First-principles data

compound & space group & theory & lowest mode Grüneisen parameter among Γ-point phonons above 50 cm⁻¹ & mode Grüneisen parameter γi for the highest zone-centre optical mode & pressure coefficient of the highest zone-center phonon frequency [cm⁻¹ per GPa] & highest Γ-point phonon frequency without LO–TO splitting [1/cm] & pressure coefficient of the highest-frequency Raman mode [cm⁻¹ per GPa] & bulk modulus B under hydrostatic conditions [GPa] \\
\hline
NiSi2 & Fm-3m & r²SCAN & 2.09 & 2.14 & 4.33 & 329 & 4.33 & 162 \\
Cd1 Cu2 Ge1 S2 Te2 & C2, monoclinic & r²SCAN & -1.53 & 1.76 & 9.24 & 332 & 9.24 & 63 \\